Ca,W-codoped polar orthorhombic ZrO2 (Pca2₁) with 3.12% Ca and 3.12% W on the cation sites, stress-free, one Zr30CaWO64 SQS, monodomain, 1 = long axis, 3 = polarization direction with fluorite as the nonpolar reference; DFT-LDA (remark: not checked against measurements); elastic stiffness constant C44: 84 GPa; elastic stiffness constant C55: 90 GPa; elastic stiffness constant C66: 126 GPa
bilayer of GaSe-type GaInSe2 (Se-Ga-In-Se from the bottom) on SnSe2 in AbC AbbA stacking, atomic planes listed from the bottom, A/B/C for anions, layers strained to share one in-plane unit cell; optB86b-vdW (remark: not checked against measurements; sensitive to the choice of valence shells); interlayer separation measured between the facing planes of atoms: 3.005 angstrom
adsorbate-free Cu(111), surface Cu atom (bonded to H and 9 Cu, and to N of the adsorbate; 0.2 Å above the adsorbate-free surface's top heavy atom) beside the adsorbed product of the step N2H4 → NHNH2* + H* (N2H4 dissociates at a bond to H), surface coverage 1.14 nm⁻²; PBEsol ΔSCF on r2SCAN+rVV10 geometries (remark: the product may have lower forms); Cu 2p3/2 BE (vs. EF, one-point calibration to experiment): 932.62 eV; ΔBE(Cu 2p3/2) vs. the substrate peak: -0.19 eV
cyclo[CH2CH2CH2CH2CHCH] adsorbed on Mo/Si-terminated tetragonal MoSi2(110); r2SCAN+rVV10//rev-vdW-DF2 (remark: the same calculation in rev-vdW-DF2 missed its lab check on binding energies); harmonic-oscillator adsorption free energy at 10 Pa, 200 °C: -0.18 eV; harmonic-oscillator adsorption free energy at 10 Pa, 300 °C: 0.11 eV; harmonic-oscillator adsorption free energy at 10 Pa, 400 °C: 0.40 eV
bulk BP (F-43m) in which C substitutes for 3.12% of the P (N_C = 1.3×10²¹ cm⁻³), periodically doped with neutral impurities, r2SCAN cell parameters from before doping, excluding SOC; TASK on r2SCAN geometries (remark: not checked against measurements); computed energy gap of the pure host crystal: 1.481 eV
monoclinic (P21/c) HfO2 with Al on 3.12% of the cation sites, Y on 3.12% of the cation sites and compensating vacancies on 1.56% of the O sites, stress-free, one quasi-random Hf30AlYO63 cell; r2SCAN+rVV10 (remark: not checked against measurements); ⟨ε∞⟩: 4.51
third transition state in the aqueous cleavage of the P-O bond of PH(O)(OCH2CH3)-OCH2CH3 by acid hydrolysis with H3O⁺, 3 further explicit waters, etchant at 1 mol/L, associative path; at this point: P-O breaks and H transfer; ωB97M-V/SMD//B3LYP-D4; bond order (Wiberg) of the P–O linkage to the departing fragment: 0.49
monoclinic HfO2 [P21/c], Ba on Hf's site next to W on Hf's site, charge +1, spin 1/2, about C1 symmetry, nucleus: Ba with 8 O at 2.41 to 3.27 Å, part of the defect, 4.43 Å from the atom with the most spin; DD-PBE0 on HSE06 geometries (remark: a lower, rearranged state exists); quadrupole coupling constant eQV_zz/h of ¹³⁷Ba: -115 MHz; local spin population from Voronoi analysis: 0.022 electrons